{"compound": "Ta6MnAl6", "space_group": "#166", "system": "substitutional tungsten impurity at the tantalum site (W_Ta) (14-fold site), 1 of 24 replaced", "method": "r²SCAN", "remark": "not the ground state", "cell length a [Å]": 5.112, "c lattice constant [Å]": 27.33, "average nearest-neighbor distance at the doped site [Å]": 2.472, "volumetric strain based on volume per atom [%]": -0.384}
{"compound": "Hf2Ti2CN3", "space_group": "#123", "system": "substitutional silicon impurity at the carbon site (Si_C), 1 of 4 replaced", "method": "SCAN", "DOS near E_F (about ±0.4 eV) [states/eV per atom]": 0.370}